With r2SCAN, we obtain for a two-dimensional (2D) nanosheet of ScInSb4Se8Br2 an electron affinity of 4.2 eV.
Calculations on the (11-20) face of Ga3P2As (space group P3m1) (3.9 Å thick) with PBEsol+D3 yield an electron affinity of 3.8 eV.
Calculations on a slab cut parallel to the (110) plane of GaSb (gallium antimonide) (~11 Å thick, outermost Sb replaced by Bi) with PBEsol yield an electron affinity of 3.9 eV.
Calculations on the (110) face of Y2Sc2InN5 (yttrium scandium indium nitride) (space group I4/mmm) (9.5 Å thick) with LDA yield an electron affinity of 3.4 eV.
Calculations on a two-dimensional (2D) nanosheet of 1T-hafnium diselenide (space group P-3m1) (layer count 1) with LDA yield an electron affinity of 5.3 eV.
With r2SCAN, we obtain for the (001) face of NaSbO2 (sodium antimonite) (space group C2/c) (8.7 Å thick) an electron affinity of 2.6 eV.
Calculations on the (10-10) face of NaBaP (sodium barium phosphide) (space group P-62m) (6.8 Å thick) with r2SCAN yield an electron affinity of 1.8 eV.
With r2SCAN, we obtain for the (111) face of Ca2OsH6 (calcium osmium hydride) (space group Fm-3m) (12.4 Å thick) an electron affinity of 0.8 eV.